Calculated properties

initially bare amorphous HfO2, then modified (O replaced by 2 F: 10.0 per nm²), recoil ejection of HfF from the surface, kick along the outward normal to the group HfF as a whole with ligands that it shared with its neighbours, which has 5 Hf-O, 2 Hf-F and 1 F-Hf bonds to the surface and whose Hf lies 3.97 Å below the highest atom, 1.19 nm² cell at 0 K / PBEsol on r2SCAN geometries (remark: not checked against measurements; a learned potential made the glass) / frozen-atom removal energy (to take neutral HfF far away with every atom frozen) 20.43 eV
Si(110), with one H on each top Si atom, then modified (H replaced by F: 0.8 per nm²), recoil ejection of F from the surface, kick along the outward normal to the F atom, which has 1 F-Si bond to the surface and is outermost, 1.25 nm² cell at 0 K / DFT (r2SCAN) (remark: this method missed its lab check on differences between elements' cohesive energies) / frozen-atom removal energy (to take neutral F far away with every atom frozen) 5.80 eV